First-principles data

Calculations on ordered Ga0.5Al0.5N [R3m, rhombohedral] with r²SCAN yield a bulk modulus of 204 GPa.
With r²SCAN, we obtain for AuCuB2Se4 [I-4, tetragonal] a bulk modulus of 93 GPa.